With r2SCAN, we obtain for a (11-22)-oriented C14 TiZn2 surface a surface energy σ of 1.74 J/m^2.
With r2SCAN+U, we obtain for a (011)-oriented Gd3YV4O16 surface (No. 21) a surface energy σ of 0.62 J/m^2.
With r2SCAN, we obtain for a (12-32)-oriented MnFe8 surface (No. 148) a surface energy σ of 2.22 J/m^2.
With r2SCAN, we obtain for a (131)-oriented Rb2Au4Cd5 surface (No. 69) a surface energy σ of 0.45 J/m^2.
Calculations on a (11-21)-oriented Lu6PtBi2 surface (No. 189) with r2SCAN yield a surface energy σ of 1.06 J/m^2.
Calculations on a (001)-oriented BiAlTeCl4 surface (No. 82) with r2SCAN+rVV10 yield a surface energy σ of 0.18 J/m^2.
With r2SCAN+rVV10, we obtain for a (130)-oriented NbW5 surface (No. 65) a surface energy σ of 4.01 J/m^2.
With r2SCAN+rVV10, we obtain for a (114)-oriented Na3Cd5 surface (No. 119) a surface energy σ of 0.51 J/m^2.
With r2SCAN, we obtain for a (151)-oriented Ti4AgIn surface (No. 65) a surface energy σ of 1.83 J/m^2.
With r2SCAN+rVV10, we obtain for the (101) surface of Al2CTe (I-42d) a surface energy σ of 1.17 J/m^2.
With r2SCAN, we obtain for a (100)-oriented trirutile magnesium bismuthate surface a surface energy σ of 1.15 J/m^2.
With r2SCAN, we obtain for the (10-11) surface of BaGa2Sb2O7 (R32) a surface energy σ of 0.77 J/m^2.
Calculations on a (100)-oriented antiperovskite Sc3SnC surface with r2SCAN yield a surface energy σ of 1.37 J/m^2.
Calculations on a (30-32)-oriented YPtIn surface (No. 189) with r2SCAN yield a surface energy σ of 1.22 J/m^2.
Calculations on a (112)-oriented BaAgO2 surface (No. 123) with r2SCAN yield a surface energy σ of 0.81 J/m^2.
Calculations on the (11-21) surface of C40 TaSi2 (P6422) with r2SCAN yield a surface energy σ of 2.10 J/m^2.
Calculations on the (201) surface of Co2P (Pnma) with r2SCAN yield a surface energy σ of 2.00 J/m^2.
With r2SCAN, we obtain for a (110)-oriented RuCu2Ga7 surface (No. 128) a surface energy σ of 0.96 J/m^2.
With r2SCAN+rVV10, we obtain for the (102) surface of AgAlTe2 (I-42d) a surface energy σ of 0.48 J/m^2.
With r2SCAN, we obtain for a (102)-oriented Nd2Rh2Pd4B surface (No. 123) a surface energy σ of 1.72 J/m^2.
Calculations on a (110)-oriented RbSnTe3 surface (No. 2) with r2SCAN+rVV10 yield a surface energy σ of 0.19 J/m^2.
Calculations on the (021) surface of Na2PdS2 (Cmc21) with r2SCAN+rVV10 yield a surface energy σ of 0.55 J/m^2.
Calculations on the (103) surface of MnFeAl (P4/nmm) with r2SCAN yield a surface energy σ of 1.79 J/m^2.
With r2SCAN+rVV10, we obtain for a (110)-oriented SrZnF4 surface (No. 36) a surface energy σ of 0.82 J/m^2.
Calculations on a (001)-oriented AgCuZnSiTe4 surface (No. 82) with r2SCAN yield a surface energy σ of 0.33 J/m^2.
With r2SCAN+rVV10, we obtain for the (110) surface of Cu2MgSnS4 (I-4) a surface energy σ of 0.99 J/m^2.
Calculations on a (110)-oriented η-AuSn4 surface (No. 68) with r2SCAN (remark: perhaps lowered by a distortion) yield a surface energy σ of 0.42 J/m^2.
Calculations on the (100) surface of ZnGa2GeN4 (Pmn21) with r2SCAN yield a surface energy σ of 1.93 J/m^2.
With r2SCAN, we obtain for a (01-15)-oriented Zr8C3O2 surface (No. 166) a surface energy σ of 1.94 J/m^2.
With r2SCAN, we obtain for the (21-31) surface of LaIrSn (P-62m) a surface energy σ of 1.13 J/m^2.
Calculations on a (100)-oriented SrZn5 surface (No. 62) with r2SCAN yield a surface energy σ of 0.87 J/m^2.
With r2SCAN+U, we obtain for a (111)-oriented vanadium monoxide surface (No. 59) a surface energy σ of 1.93 J/m^2.